Q: What does ωB97M-V//ωB97X-D3(BJ) give for the gas-phase dissociative ionization e⁻ + Fe(CO)3(NMe3) → Fe(CO)2(NMe3) + CO⁺ + 2 e⁻ (remark: not checked against measurements; spin-contaminated)?
A: The thermochemical threshold at 0 K is 15.60 eV.

Q: What does scalar-relativistic r2SCAN give for a pair of neutral As and Ru atoms in vacuum (for the lowest-energy unrestricted determinant found)?
A: The expectation value of the S² operator with the atoms 0.3 Å apart is 1.19, the expectation value of the S² operator with the atoms 0.35 Å apart is 0.76, the expectation value of the S² operator with the atoms 0.4 Å apart is 0.76, the expectation value of the S² operator with the atoms 0.45 Å apart is 0.76, the expectation value of the S² operator with the atoms 0.5 Å apart is 3.75 and the expectation value of the S² operator with the atoms 0.6 Å apart is 0.76.

Task: estimate the r2SCAN+rVV10 result for the reaction O-Hf(C5H5)(NMe2)2* + H → O-Hf(C5H5)(NMe2)* + HNMe2 (ligand's removal by a hydrogen atom; following O-H* + HfCp(NMe2)3 → O-Hf(C5H5)(NMe2)2* + HNMe2; the grafted Hf is bonded to one O of the surface) on SiO2(101) surface (α-cristobalite) bearing 4.9 OH/nm² as single silanols (surface cell area 1.63 nm²).
Answer: difference in zero-point energy between the transition state and the separated reactants 0.14 eV

Task: estimate the transition-state theory on ωB97M-V//r2SCAN+rVV10 result for the reaction O-H* + MoO2Cl2 → O-MoO2Cl* + HCl at a full inhibitor layer of dichlorodimethylsilane (bound by SiMe2Cl2 + H* → SiC2H6Cl* + HCl; 3.6 per nm²) on amorphous Al2O3 with 7.2 OH per nm² (1.11 nm² cell, gas at 10 Pa) (remark: not checked against measurements; one patch of a glass that a learned potential made; the slab has a lower form; with estimated vibrations).
Answer: lg(k/s⁻¹) for the reaction starting from the adsorbed state, 400 °C -4.4